Computed values

formula, space group, case, functional, calculated band gap [eV]
Sc4Ag2CuAl, R-3m, "(11-20) surface, 4.7 Å film", r²SCAN, 0.00
hexagonal lanthanum rhodium zinc germanide La3RhZn3Ge2, "P-62m, hexagonal", -, vdW-DF2, 0.00
trigonal rubidium lithium cobalt chloride Rb2LiCoCl6(11-20) surface, "P-3m1, trigonal", 10.3 Å film, PBEsol, 0.67
Cs2Ga2As2O, -, "(110) film, about 8 Å thick (on the ordered crystal's own axes), with Rb for the outermost Cs", HISS, 2.14
cubic Ge1 Ni4 S8 Sn1, "F-43m, cubic", -, PBEsol, 0.00
Sc2HfIr3, P4/mmm, "(101) surface, 11.9 Å film", LDA, 0.00
orthorhombic Ca3MgIn intermetallic, "Cmcm, orthorhombic", -, LDA, 0.00
tetragonal calcium tin nitride Ca4Sn2N(001) surface, "I4_1/amd, tetragonal", 21.5 Å film, HSEsol, 0.00